Computed values

orthorhombic NaBF4, neutral missing F atom (site 1 of 2), 36-site supercell; DFT-PBEsol; total spin magnetic moment of the cell 1 Bohr magnetons; maximum site-projected spin moment 0.130 Bohr magnetons
orthorhombic NaIO2F2 (space group #63), Hg substituting for Na, 1 in every 4 substituted; LAK (remark: doubtful); total spin magnetic moment of the cell 1 Bohr magnetons
tetragonal Ti3Sr2BaO9 (space group #123), neutral missing O atom (site 1 of 4), 30-site supercell; DFT-PBEsol (remark: doubtful: the moment doesn't fit the electron count, so bands are partly filled on this k-mesh); total spin magnetic moment of the cell 1.003 Bohr magnetons; maximum site-projected spin moment 0.121 Bohr magnetons
monoclinic Ge3Si3N8 (space group #9), C substituting for N (site 5 of 8), 1 in every 16 substituted; DFT-PBEsol; total spin magnetic moment of the cell 1 Bohr magnetons; maximum site-projected spin moment 0.370 Bohr magnetons
orthorhombic Mo3WSe8 (space group #25), neutral antisite Se on the Mo sublattice (site 1 of 3), 24-site supercell; r2SCAN+rVV10; total spin magnetic moment of the cell 1.974 Bohr magnetons; maximum site-projected spin moment 0.941 Bohr magnetons
rhombohedral Pt2KSe3 (space group #166), Cu substituting for Pt (6-fold site), 1 in every 8 substituted; PW91 (remark: doubtful); total spin magnetic moment of the cell 0.989 Bohr magnetons; maximum site-projected spin moment 0.165 Bohr magnetons
rhombohedral GaInPAs (space group #160), neutral missing Ga atom, 28-site supercell; DFT-PBE (remark: doubtful); total spin magnetic moment of the cell 0.109 Bohr magnetons; maximum site-projected spin moment 0.011 Bohr magnetons
orthorhombic CrO3 (space group #40), N substituting for O (site 3 of 3), 1 in every 24 substituted; r2SCAN+rVV10; total spin magnetic moment of the cell 1 Bohr magnetons; maximum site-projected spin moment 0.565 Bohr magnetons
trigonal Al6P5As (space group #156), neutral missing Al atom (site 3 of 6), 48-site supercell; DFT (LDA) (remark: doubtful: the moment doesn't fit the electron count, so bands are partly filled on this k-mesh); total spin magnetic moment of the cell 1.127 Bohr magnetons; maximum site-projected spin moment 0.178 Bohr magnetons
tetragonal B2PN (space group #115), Se substituting for P, 1 in every 8 substituted; PBE+D3 (remark: doubtful); total spin magnetic moment of the cell 0.011 Bohr magnetons; maximum site-projected spin moment 0.000 Bohr magnetons
InBi2SbTe6, Pb substituting for Bi (site 1 of 2) in a sheet, 1 in every 4 substituted; DFT-r2SCAN (remark: doubtful: the moment doesn't fit the electron count, so bands are partly filled on this k-mesh); total spin magnetic moment of the cell 0.778 Bohr magnetons; maximum site-projected spin moment 0.072 Bohr magnetons
orthorhombic MoW3Se8 (space group #25), Br substituting for Se (site 4 of 4), 6.25% Br doping; PBE+D3(BJ) (remark: doubtful); total spin magnetic moment of the cell 0.218 Bohr magnetons; maximum site-projected spin moment 0.110 Bohr magnetons